{"compound": "orthorhombic TlAgCd₂S₄", "space_group": "Pmn2₁", "system": "neutral missing Ag atom", "method": "r²SCAN+rVV10", "change of the net moment by a vacancy [μB]": 0.00}